Simulation summary

At the r2SCAN meta-GGA level, CsKH₂I₄ (space group I422) shows a volume of 39 Å³/atom. At the HSE06 hybrid DFT level, Rb2ZnCl2Br2 (space group I4/mmm) shows a volume of 31 Å³/atom.